Computed values

Q: What does DFT (PBEsol) give for fcc Sn?
A: The DOS near EF (about ±0.2 eV) is 0.530 states/eV per atom, the mean carrier speed at the Fermi energy is 15.04 10⁵ m/s, the intraband plasma frequency ωp (isotropic average) is 11.15 eV, the ρ0λ averaged over transport directions is 6.208 10⁻¹⁶ Ω m² and the total energy relative to the beta-tin structure is 33.82 meV atom⁻¹.

Q: What does PW91 give for yuanjiangite (AuSn) (under an applied pressure of 2 GPa)?
A: The DOS near EF (about ±0.2 eV) is 0.321 states/eV per atom and the mean carrier speed at the Fermi energy is 11.58 10⁵ m/s.

Q: What does GFN1-xTB (tight binding) give for BP [#187]?
A: The DOS near EF (about ±0.2 eV) is 0.416 states/eV per atom, the mean carrier speed at the Fermi energy is 10.18 10⁵ m/s and the E − EZB is 1162 meV atom⁻¹.

Task: estimate the PBEsol+SOC result for gray antimony (Sb) (remark: doubtful).
Answer: DOS near EF (about ±0.2 eV) 0.079 states/eV per atom

Task: estimate the LDA (VWN) result for Pt2CuIn [#123] (with the lattice vectors of Pt2CuAl).
Answer: DOS near EF (about ±0.2 eV) 0.198 states/eV per atom and mean carrier speed at the Fermi energy 7.651 10⁵ m/s

Task: estimate the DFT (r2SCAN) result for hcp Zr (under an applied pressure of 2 GPa).
Answer: DOS near EF (about ±0.2 eV) 0.844 states/eV per atom, mean carrier speed at the Fermi energy 3.774 10⁵ m/s, intraband plasma frequency ωp (isotropic average) 4.125 eV, ωp (basal plane) 3.991 eV, c-axis Drude plasma frequency 4.381 eV and ρ0λ averaged over transport directions 14.33 10⁻¹⁶ Ω m²